Computed values

We ran r²SCAN+U on Cs3F9Mn2Sr [P-3m1, No. 164] and found that its electric field gradient Vzz at Sr is -1.37 ×10²¹ V/m², its quadrupole asymmetry parameter for strontium is 0.00, its magnitude of e²qQ/h at the Sr site is 10.1 MHz, its highest nuclear quadrupole resonance frequency of strontium is 1.69 MHz, its electric field gradient Vzz at Mn is 0.21 ×10²¹ V/m² and its quadrupole asymmetry parameter for manganese is 0.00.

We ran r²SCAN on Mg3PdIn3Ge2 [P-62m] and found that its electric field gradient Vzz at Mg is -0.67 ×10²¹ V/m², its quadrupole asymmetry parameter for magnesium is 0.14, its magnitude of e²qQ/h at the Mg site is 3.25 MHz, its highest nuclear quadrupole resonance frequency of magnesium is 0.970 MHz, its electric field gradient Vzz at Pd is 4.88 ×10²¹ V/m² and its quadrupole asymmetry parameter for palladium is 0.00.

We ran r²SCAN on B2Cr2Rh [Immm, No. 71] and found that its electric field gradient Vzz at Cr is -0.45 ×10²¹ V/m², its quadrupole asymmetry parameter for chromium is 0.23, its magnitude of e²qQ/h at the Cr site is 1.62 MHz, its highest nuclear quadrupole resonance frequency of chromium is 0.815 MHz, its electric field gradient Vzz at Rh is 11.1 ×10²¹ V/m² and its quadrupole asymmetry parameter for rhodium is 0.59.

When F12NaRb2Ti3 [P21/m, No. 11] is calculated with r²SCAN+U, the electric field gradient Vzz at Na is -0.92 ×10²¹ V/m², the quadrupole asymmetry parameter for sodium is 0.52, the magnitude of e²qQ/h at the Na site is 2.32 MHz and the highest nuclear quadrupole resonance frequency of sodium is 1.21 MHz.

When C13H15NO6 [P21, No. 4] is calculated with r²SCAN+rVV10, the electric field gradient Vzz at N is -3.09 ×10²¹ V/m², the quadrupole asymmetry parameter for nitrogen is 0.00, the magnitude of e²qQ/h at the N site is 1.53 MHz and the highest nuclear quadrupole resonance frequency of nitrogen is 1.15 MHz.

We ran r²SCAN on Au7GaZn2 [C2/c, No. 15] and found that its electric field gradient Vzz at Zn is 1.95 ×10²¹ V/m², its quadrupole asymmetry parameter for zinc is 0.70, its magnitude of e²qQ/h at the Zn site is 5.75 MHz, its highest nuclear quadrupole resonance frequency of zinc is 1.60 MHz, its electric field gradient Vzz at Ga is 3.62 ×10²¹ V/m² and its quadrupole asymmetry parameter for gallium is 0.77.

We ran r²SCAN+rVV10 on Cl4CsPdTl [Pmmm, No. 47] and found that its electric field gradient Vzz at Cs is 3.58 ×10²¹ V/m², its quadrupole asymmetry parameter for cesium is 0.86, its magnitude of e²qQ/h at the Cs site is 0.297 MHz, its highest nuclear quadrupole resonance frequency of cesium is 0.059 MHz, its electric field gradient Vzz at Tl is -4.80 ×10²¹ V/m² and its quadrupole asymmetry parameter for thallium is 0.57.

When LaNiRhGaSn [P4/nmm] is calculated with r²SCAN, the electric field gradient Vzz at La is -1.85 ×10²¹ V/m², the quadrupole asymmetry parameter for lanthanum is 0.00, the magnitude of e²qQ/h at the La site is 9.21 MHz, the highest nuclear quadrupole resonance frequency of lanthanum is 1.97 MHz, the electric field gradient Vzz at Ni is -1.67 ×10²¹ V/m² and the quadrupole asymmetry parameter for nickel is 0.00.

When SrPuO2Br [P21/m] is calculated with r²SCAN+U, the electric field gradient Vzz at Sr is 7.34 ×10²¹ V/m², the quadrupole asymmetry parameter for strontium is 0.61, the magnitude of e²qQ/h at the Sr site is 54.2 MHz, the highest nuclear quadrupole resonance frequency of strontium is 8.75 MHz, the electric field gradient Vzz at Br is 3.55 ×10²¹ V/m² and the quadrupole asymmetry parameter for bromine is 0.18.

We ran r²SCAN on O6TiWZn [P-31c, No. 163] and found that its electric field gradient Vzz at Zn is 0.37 ×10²¹ V/m², its quadrupole asymmetry parameter for zinc is 0.00, its magnitude of e²qQ/h at the Zn site is 1.10 MHz, its highest nuclear quadrupole resonance frequency of zinc is 0.330 MHz, its electric field gradient Vzz at Ti is 1.13 ×10²¹ V/m² and its quadrupole asymmetry parameter for titanium is 0.00.

We ran r²SCAN on ZnIrF6 [P-31c] and found that its electric field gradient Vzz at Zn is -1.43 ×10²¹ V/m², its quadrupole asymmetry parameter for zinc is 0.00, its magnitude of e²qQ/h at the Zn site is 4.23 MHz, its highest nuclear quadrupole resonance frequency of zinc is 1.27 MHz, its electric field gradient Vzz at F is 18.2 ×10²¹ V/m² and its quadrupole asymmetry parameter for fluorine is 0.12.

When Ba8Bi5Te [I-4, No. 82] is calculated with r²SCAN+rVV10, the electric field gradient Vzz at Te is 5.00 ×10²¹ V/m² and the quadrupole asymmetry parameter for tellurium is 0.00.